First-principles data

CaNi2Si (R-3m, rhombohedral); DFT-r2SCAN; theoretical band gap Eg: 0.00 eV
MgScNiCu (F-43m); DFT-r2SCAN; D(E) averaged from about 0.2 eV below to about 0.2 eV above EF: 0.642 states/eV per atom; average vF: 5.576 10⁵ m/s; intraband plasma frequency ωp (isotropic average): 6.021 eV; product of resistivity and electron mean free path, averaged over directions: 8.245 10⁻¹⁶ Ω m²
CaScCu2Pb2 (P-3m1, trigonal), +1.5% biaxial strain in the (0001) plane; r2SCAN+SOC (remark: doubtful); E_strain: 3.449 meV per atom
MgCN2 (Pnma, orthorhombic), at 1.5 GPa; DD-RSH-CAM; theoretical lowest direct band-gap energy E_dir: 7.202 eV